Within DFT (r2SCAN), HfN [Fm-3m] (in shear on (111) along [11-2], other stresses relaxed) is found to have an elastic strain energy per atom at a shear strain of 1.4% of 1.4 meV per atom, an elastic strain energy per atom at a shear strain of 3.5% of 8.8 meV per atom, an elastic strain energy per atom at a shear strain of 7% of 34.2 meV per atom, an elastic strain energy per atom at a shear strain of 10.5% of 75.0 meV per atom, an elastic strain energy per atom at a shear strain of 14% of 130.6 meV per atom and an elastic strain energy per atom at a shear strain of 17.5% of 199.0 meV per atom.